crystal	case	functional	remark	standard Gibbs energy change at 25 °C [kJ/mol]
the aqueous conversion of [Ti(SO4)(H2O)5]²⁺ (pentagonal bipyramidal, singlet, ligand bound by 2 sulfuryl O) to [Ti(HSO4)(OH)(H2O)4]²⁺ (octahedral, singlet, ligand bound by 1 sulfuryl O, protonated at sulfuryl O)	balanced by liquid water; ligand, in any protonation state: sulfate	ωB97M-V/SMD//B3LYP-D4 with no outer waters	not checked against measurements	-5.5
the aqueous conversion of [Pb(NH2OH)(H2O)5]²⁺ (distorted pentagonal pyramidal, singlet, ligand bound by 1 O on N, protonated at amine N) to [Pb(NH2OH)(H2O)3]²⁺ (seesaw, singlet, ligand bound by 1 O on N, protonated at amine N)	balanced by liquid water; ligand, in any protonation state: hydroxylamine	PBE0-D3(BJ)/SMD//B3LYP-D4 with no outer waters	not checked against measurements	-13.6
aqueous conversion of [Cd(HO2)3(H2O)2]⁻ (trigonal bipyramidal, singlet, ligand bound by 3 O, protonated at O ×3) to [Cd(HO2)2(H2O2)(OH)(H2O)2]⁻ (octahedral, singlet, ligand bound by 2 O and 1 OH, protonated at O ×3 and coordinated O)	balanced by liquid water; ligand, in any protonation state: peroxide	ωB97M-V/SMD//B3LYP-D4 with 12 explicit outer waters and a learned potential's vibrations	not checked against measurements; unsure by about 10 kJ/mol	6.0
the aqueous conversion of [Zr(C6H5O7)(OH)(H2O)4] (square antiprismatic, singlet, ligand bound by 1 alcohol O and 2 carboxyl O, protonated at carboxyl O) to [Zr(C6H5O7)(OH)(H2O)3] (capped octahedral, singlet, ligand bound by 1 alcohol O and 2 carboxyl O, protonated at carboxyl O)	balanced by liquid water; ligand, in any protonation state: citrate	r2SCAN-D4/SMD//B3LYP-D4 with no outer waters	not checked against measurements	-3.9
aqueous conversion of [Cu(C3H5O3)(H2O)4]⁺ (octahedral, doublet, ligand bound by 1 alcohol OH and 1 carboxyl O, protonated at coordinated alcohol O) to [Cu(C3H5O3)(H2O)3]⁺ (square pyramidal, doublet, ligand bound by 1 alcohol OH and 1 carboxyl O, protonated at coordinated alcohol O)	balanced by liquid water; ligand, in any protonation state: L-lactate	LC-ωPBE-D3(BJ)/SMD//B3LYP-D4 with no outer waters	not checked against measurements	-4.7
aqueous conversion of [In(C5H7NO4)(H2O)3]⁺ (distorted octahedral, singlet, ligand bound by 1 amine N and 2 carboxyl O) to [In(C5H7NO4)(H2O)4]⁺ (pentagonal bipyramidal, singlet, ligand bound by 1 amine N and 2 carboxyl O)	balanced by liquid water; ligand, in any protonation state: L-glutamate	r2SCAN-D4/SMD//B3LYP-D4 with no outer waters	not checked against measurements	20.4
aqueous conversion of [Hf(C3H2O4)(OH)4]²⁻ (octahedral, singlet, ligand bound by 2 carboxyl O) to [Hf(C3H2O4)(OH)4(H2O)]²⁻ (octahedral, singlet, ligand bound by 1 carboxyl O)	balanced by liquid water; ligand, in any protonation state: malonate	PBE0-D3(BJ)/SMD//B3LYP-D4 with no outer waters	not checked against measurements	32.6
aqueous-phase transformation of the distorted octahedral complex [TiBr(OH)₃(H₂O)₂] into the trigonal bipyramidal complex [TiBr(OH)₃(H₂O)] (both singlets)	stoichiometry completed with H₂O(l)	ωB97M-V/SMD//B3LYP-D4 with no outer waters	not checked against measurements	10.7
aqueous conversion of [Ru(C2H8N2)(H2O)4]³⁺ (octahedral, doublet, ligand bound by 2 amine N) to [Ru(C2H9N2)(OH)(H2O)4]³⁺ (octahedral, doublet, ligand bound by 1 amine N, protonated at amine N)	balanced by liquid water; ligand, in any protonation state: ethylenediamine	r2SCAN-D4/SMD//B3LYP-D4 with no outer waters	not checked against measurements	20.4
the aqueous conversion of [Zn(C2H5O7P2)(H2O)4]⁻ (octahedral, singlet, ligand bound by 2 phosphoryl O, protonated at alcohol O and phosphoryl O) to [Zn(C2H5O7P2)(H2O)2]⁻ (tetrahedral, singlet, ligand bound by 2 phosphoryl O, protonated at alcohol O and phosphoryl O)	balanced by liquid water; ligand, in any protonation state: 1-hydroxyethane-1,1-diphosphonate	PBE0-D3(BJ)/SMD//B3LYP-D4 with no outer waters	not checked against measurements	0.6
aqueous conversion of [In(C2H3N3)2(H2O)4]³⁺ (octahedral, singlet, ligand bound by 2 ring N, protonated at ring N ×2) to [In(C2H3N3)2(H2O)5]³⁺ (pentagonal bipyramidal, singlet, ligand bound by 2 ring N, protonated at ring N ×2)	balanced by liquid water; ligand, in any protonation state: 1,2,4-triazole	r2SCAN-D4/SMD//B3LYP-D4 with no outer waters	not checked against measurements	0.5
aqueous conversion of [Fe(C2H7NO)(H2O)4]²⁺ (octahedral, quintet, ligand bound by 1 alcohol OH and 1 amine N, protonated at coordinated alcohol O) to [Fe(C2H7NO)(H2O)5]²⁺ (octahedral, quintet, ligand bound by 1 amine N, protonated at alcohol O)	balanced by liquid water; ligand, in any protonation state: ethanolamine	r2SCAN-D4/SMD//B3LYP-D4 with no outer waters	not checked against measurements	11.5